* tin (space group Pm3̄m): DFT (PBE) theoretical density 6.679 g cm⁻³, mean NN distance 3.090 angstrom, a 3.090 angstrom, ⟨dNN⟩ (Sn site, 6-fold coordination) 3.090 angstrom; vs measured: Sn (phase not stated): density 7.3 g/cm³ (293 K, higher of two allotrope values)
* ordered MnGa₀.₅Al₀.₅Pb (space group P4mm): r2SCAN meta-GGA theoretical density 8.338 g cm⁻³, mean NN distance 2.740 angstrom, a 4.378 angstrom, c-axis lattice parameter 6.451 angstrom, ⟨dNN⟩ (Pb site, 9-fold coordination) 3.042 angstrom
* tin nitride (space group I4̄3d): r2SCAN meta-GGA theoretical density 6.559 g cm⁻³, mean NN distance 2.054 angstrom, a 7.473 angstrom, shortest interatomic distance involving Sn 2.054 angstrom; vs measured: Sn3N4 (γ, spinel, Fd-3m): density 7.42 g/cm³
* nickel metaphosphate (space group P3̄1m): DFT (PBEsol) (remark: not the ground state) theoretical density 4.741 g cm⁻³, mean NN distance 1.744 angstrom, a 4.484 angstrom, c-axis lattice parameter 4.358 angstrom, ⟨dNN⟩ (P site, 6-fold coordination) 1.703 angstrom
* indium phosphide, -1.5% biaxial strain in the (001) plane: DFT (PBE) theoretical density 4.655 g cm⁻³, mean NN distance 2.566 angstrom, d_min(P–first shell) 2.566 angstrom, longest P–neighbour distance in the first coordination sphere 2.566 angstrom, relative change in the (001) interplanar spacing 1.566 %; vs measured: unstrained InP (F-43m): density 4.81 g/cm³
* ordered Ge₀.₇₅Sn₀.₂₅C (space group P3m1): PBE+D3(BJ) theoretical density 5.045 g cm⁻³, mean NN distance 1.957 angstrom, a 3.295 angstrom, c-axis lattice parameter 13.46 angstrom, ⟨dNN⟩ (Sn site, 3-fold coordination) 2.084 angstrom
* rock-salt lanthanum nitride (space group Fm3̄m), +1.2% uniaxial strain along [001]: DFT (PBEsol) theoretical density 6.990 g cm⁻³, mean NN distance 2.615 angstrom, d_min(N–first shell) 2.615 angstrom, longest N–neighbour distance in the first coordination sphere 2.656 angstrom, average strain perpendicular to the loading direction -0.334 %; vs measured: unstrained LaN (cubic, Fm-3m): density 6.9 g/cm³ (theoretical)
* potassium arsenide (space group Fm3̄m), +1% biaxial strain in the (110) plane: DFT (PBEsol) theoretical density 2.426 g cm⁻³, mean NN distance 3.476 angstrom, d_min(K–first shell) 3.473 angstrom, longest K–neighbour distance in the first coordination sphere 3.519 angstrom, relative change in the (110) interplanar spacing -0.476 %; vs measured: unstrained K3As (hexagonal, P63/mmc): density 2.14 g/cm³ (calculated density)
* TiRh2Al (space group P4/mmm): DFT (PBE) theoretical density 8.145 g cm⁻³, mean NN distance 2.649 angstrom, a 4.329 angstrom, c-axis lattice parameter 3.053 angstrom, ⟨dNN⟩ (Rh site, 8-fold coordination) 2.649 angstrom
* dicobalt silicide (space group Fm3̄m): DFT (PBE) theoretical density 6.615 g cm⁻³, mean NN distance 2.283 angstrom, a 5.272 angstrom, ⟨dNN⟩ (Co site, 4-fold coordination) 2.283 angstrom; vs measured: Co2Si (C37, Pnma): density 7.28 g/cm³
* AlScInN3 (space group C2/c), C2 order with 71% unlike pairs: DFT (PBEsol) theoretical density 5.874 g cm⁻³, mean NN distance 2.122 angstrom, a 5.453 angstrom, lattice parameter b 9.317 angstrom, c-axis lattice parameter 5.398 angstrom, β (conventional cell) 109.4 °
* ZnCo₂C (space group Fm3̄m): DFT (PBEsol) theoretical density 8.619 g cm⁻³, mean NN distance 2.303 angstrom, a 5.319 angstrom, ⟨dNN⟩ (C site, 8-fold coordination) 2.303 angstrom
* MoTaN₂ (space group P3̄m1): DFT (PBE) theoretical density 12.04 g cm⁻³, mean NN distance 2.208 angstrom, a 2.897 angstrom, c-axis lattice parameter 5.786 angstrom, ⟨dNN⟩ (Ta site, 6-fold coordination) 2.217 angstrom
* Nb₂BiPS₄ (space group P3̄m1): DFT (PBE) theoretical density 5.647 g cm⁻³, mean NN distance 2.509 angstrom, a 3.346 angstrom, c-axis lattice parameter 16.80 angstrom, ⟨dNN⟩ (P site, 2-fold coordination) 2.435 angstrom
* ordered Hg₀.₅Zn₀.₅Te₀.₂₅Se₀.₇₅ (space group Fmm2): DFT (PBE) theoretical density 6.541 g cm⁻³, mean NN distance 2.579 angstrom, a 8.546 angstrom, lattice parameter b 8.634 angstrom, c-axis lattice parameter 12.34 angstrom, ⟨dNN⟩ (Hg site, 4-fold coordination) 2.741 angstrom
* chalcopyrite copper aluminum disulfide (space group I4̄2d): DFT (PBE) theoretical density 3.419 g cm⁻³, mean NN distance 2.291 angstrom, a 5.337 angstrom, c-axis lattice parameter 10.55 angstrom, ⟨dNN⟩ (S site, 4-fold coordination) 2.302 angstrom; vs measured: density 3.47 g/cm³ (chalcopyrite), a = 5.323, c = 10.44 Å (chalcopyrite, 298 K)
* TiTaSi₄ (space group Amm2): DFT (PBE) theoretical density 6.427 g cm⁻³, mean NN distance 2.519 angstrom, a 3.591 angstrom, lattice parameter b 3.556 angstrom, c-axis lattice parameter 13.81 angstrom, ⟨dNN⟩ (Ta site, 10-fold coordination) 2.722 angstrom
* MoNbSe4 (space group P-6m2): PBE+D3(BJ) theoretical density 6.853 g cm⁻³, mean NN distance 2.561 angstrom, a 3.349 angstrom, c-axis lattice parameter 12.59 angstrom, ⟨dNN⟩ (Nb site, 6-fold coordination) 2.580 angstrom
* CuAl2-type chromium diantimonide, spins alternating (100) planes: DFT (PBE) theoretical density 8.167 g cm⁻³, mean NN distance 2.826 angstrom; vs measured: CrSb2 (loellingite, Pnnm): density 7.24 g/cm³
* Al5BP6 (space group Cm): DFT (PBEsol) theoretical density 2.449 g cm⁻³, mean NN distance 2.199 angstrom, a 6.496 angstrom, lattice parameter b 11.29 angstrom, c-axis lattice parameter 6.499 angstrom, β (conventional cell) 109.3 °
* OsCo₄N₄ (space group P4̄3m): DFT (PBEsol) theoretical density 9.021 g cm⁻³, mean NN distance 1.916 angstrom, a 4.460 angstrom, d_avg (Co site to first-shell neighbours) 2.003 angstrom
* Zn₃CaSe₄ (space group Amm2): DFT (PBE) theoretical density 4.135 g cm⁻³, mean NN distance 2.517 angstrom, a 4.189 angstrom, lattice parameter b 10.10 angstrom, c-axis lattice parameter 10.48 angstrom, ⟨dNN⟩ (Se site, 4-fold coordination) 2.587 angstrom
* SnW₂TaSe₈ (space group Pmm2): PBE+D3(BJ) theoretical density 8.260 g cm⁻³, mean NN distance 2.570 angstrom, a 3.390 angstrom, lattice parameter b 12.49 angstrom, c-axis lattice parameter 6.169 angstrom, ⟨dNN⟩ (Sn site, 6-fold coordination) 2.729 angstrom
* SiO2 (space group Ima2): DFT (PBEsol) theoretical density 1.826 g cm⁻³, mean NN distance 1.615 angstrom; vs measured: SiO2 (amorphous, quartz glass): density 2210 kg/m³, or 2.21 g/cm³ (293 K)